DFT results

Formula  Space group  Case  Method  Remark  Result
Cu₂Si₂Th  #139  -  r2SCAN, for the best-conducting or the mean polarisation  above a zero of ε1 at 0.95 eV that is too damped to count  energy ħω_pl of the lowest plasma resonance (highest-conductivity or mean polarisation) 15.92 eV
Al₃CaSr₂  #166  -  r2SCAN, for the best-conducting or the mean polarisation  -  energy ħω_pl of the lowest plasma resonance (highest-conductivity or mean polarisation) 11.08 eV
AgMg₂Sr  #63  -  r2SCAN, for the best-conducting or the mean polarisation  -  energy ħω_pl of the lowest plasma resonance (highest-conductivity or mean polarisation) 8.65 eV
CaInSe  #129  -  r2SCAN+rVV10, for the best-conducting or the mean polarisation  -  energy ħω_pl of the lowest plasma resonance (highest-conductivity or mean polarisation) 4.88 eV
Ga₄In₃₃Rh₅Zn₂  #75  wavelength: 633, thickness: 10  r2SCAN, for the best-conducting or the mean polarisation  -  energy ħω_pl of the lowest plasma resonance (highest-conductivity or mean polarisation) 12.16 eV
Au₅Ge₅LiMg₄  #44  -  r2SCAN, for the best-conducting or the mean polarisation  -  energy ħω_pl of the lowest plasma resonance (highest-conductivity or mean polarisation) 2.53 eV
Lu₄PtTe₄  #215  -  r2SCAN+rVV10, for the best-conducting or the mean polarisation  -  energy ħω_pl of the lowest plasma resonance (highest-conductivity or mean polarisation) 15.99 eV
Al₃CaGe  #107  -  r2SCAN, for the best-conducting or the mean polarisation  -  energy ħω_pl of the lowest plasma resonance (highest-conductivity or mean polarisation) 14.04 eV
BiLiSn  #216  wavelength: 250, thickness: 10  r2SCAN, for the best-conducting or the mean polarisation  -  energy ħω_pl of the lowest plasma resonance (highest-conductivity or mean polarisation) 4.66 eV
Al₂Cu₄Pt  #12  -  r2SCAN, for the best-conducting or the mean polarisation  -  energy ħω_pl of the lowest plasma resonance (highest-conductivity or mean polarisation) 18.40 eV
CIn₇Nb₂  #164  wavelength: 633, thickness: 10  PBEsol, for the best-conducting or the mean polarisation  -  energy ħω_pl of the lowest plasma resonance (highest-conductivity or mean polarisation) 12.83 eV
Ga₃In₄Se₃  #147  wavelength: 633, thickness: 10  r2SCAN+rVV10, for the best-conducting or the mean polarisation  above a zero of ε1 at 3.15 eV that is too damped to count  energy ħω_pl of the lowest plasma resonance (highest-conductivity or mean polarisation) 13.98 eV
As₂CsSnZn₄  #123  wavelength: 633, thickness: 10  r2SCAN, for the best-conducting or the mean polarisation  -  energy ħω_pl of the lowest plasma resonance (highest-conductivity or mean polarisation) 1.25 eV
maslovite (BiPtTe)  -  -  r2SCAN+rVV10, for the best-conducting or the mean polarisation  above a zero of ε1 at 1.02 eV that is too damped to count  energy ħω_pl of the lowest plasma resonance (highest-conductivity or mean polarisation) 17.90 eV
Li4Pd3Bi3  I-4m2  -  r2SCAN, for the best-conducting or the mean polarisation  -  energy ħω_pl of the lowest plasma resonance (highest-conductivity or mean polarisation) 2.56 eV
Ca₂LiPt  #225  -  r2SCAN, for the best-conducting or the mean polarisation  above a zero of ε1 at 2.71 eV that is too damped to count  energy ħω_pl of the lowest plasma resonance (highest-conductivity or mean polarisation) 5.48 eV
CdPdY₂  #225  wavelength: 633, thickness: 10  PBEsol, for the best-conducting or the mean polarisation  above a zero of ε1 at 2.26 eV that is too damped to count  energy ħω_pl of the lowest plasma resonance (highest-conductivity or mean polarisation) 9.84 eV
AuBiLi₂  #225  -  r2SCAN, for the best-conducting or the mean polarisation  above a zero of ε1 at 1.33 eV that is too damped to count  energy ħω_pl of the lowest plasma resonance (highest-conductivity or mean polarisation) 11.25 eV
Al₂C₃Th₂  #12  wavelength: 633, thickness: 10  r2SCAN, for the best-conducting or the mean polarisation  -  energy ħω_pl of the lowest plasma resonance (highest-conductivity or mean polarisation) 16.55 eV
Ba2BiSb2  Immm  -  r2SCAN, for the best-conducting or the mean polarisation  -  energy ħω_pl of the lowest plasma resonance (highest-conductivity or mean polarisation) 10.52 eV
YAl2  Fd-3m  -  r2SCAN, for the best-conducting or the mean polarisation  -  energy ħω_pl of the lowest plasma resonance (highest-conductivity or mean polarisation) 14.54 eV
AuYZn  #62  wavelength: 633, thickness: 10  PBEsol, for the best-conducting or the mean polarisation  above a zero of ε1 at 4.04 eV that is too damped to count  energy ħω_pl of the lowest plasma resonance (highest-conductivity or mean polarisation) 12.73 eV
SrAu  Pnma  wavelength: 633, thickness: 10  PBEsol, for the best-conducting or the mean polarisation  above a zero of ε1 at 0.63 eV that is too damped to count  energy ħω_pl of the lowest plasma resonance (highest-conductivity or mean polarisation) 7.31 eV
CdSiY  #187  wavelength: 633, thickness: 10  r2SCAN, for the best-conducting or the mean polarisation  -  energy ħω_pl of the lowest plasma resonance (highest-conductivity or mean polarisation) 13.51 eV; threshold energy for interband transitions to give ε″ = 1 (most conductive or averaged polarisation) 0.76 eV
CTa  #194  -  r2SCAN, for the best-conducting or the mean polarisation  above a zero of ε1 at 1.25 eV that is too damped to count  energy ħω_pl of the lowest plasma resonance (highest-conductivity or mean polarisation) 23.73 eV
Nb2BeB2  Cmcm  -  r2SCAN, for the best-conducting or the mean polarisation  -  energy ħω_pl of the lowest plasma resonance (highest-conductivity or mean polarisation) 22.41 eV
Mg₂NiPd  #225  wavelength: 633, thickness: 10  PBEsol, for the best-conducting or the mean polarisation  -  energy ħω_pl of the lowest plasma resonance (highest-conductivity or mean polarisation) 14.05 eV
2H-NbSe₂  -  -  r2SCAN+rVV10, for the best-conducting or the mean polarisation  -  energy ħω_pl of the lowest plasma resonance (highest-conductivity or mean polarisation) 20.79 eV
Ca₃PbSn₂  #123  -  r2SCAN, for the best-conducting or the mean polarisation  above a zero of ε1 at 2.63 eV that is too damped to count  energy ħω_pl of the lowest plasma resonance (highest-conductivity or mean polarisation) 12.01 eV
BaPdAl2  Cmcm  -  r2SCAN, for the best-conducting or the mean polarisation  -  energy ħω_pl of the lowest plasma resonance (highest-conductivity or mean polarisation) 10.90 eV
PdTe₅  #10  -  r2SCAN, for the best-conducting or the mean polarisation  -  energy ħω_pl of the lowest plasma resonance (highest-conductivity or mean polarisation) 17.35 eV
BiHgTl  #156  wavelength: 800, thickness: 10  PBEsol, for the best-conducting or the mean polarisation  -  energy ħω_pl of the lowest plasma resonance (highest-conductivity or mean polarisation) 9.96 eV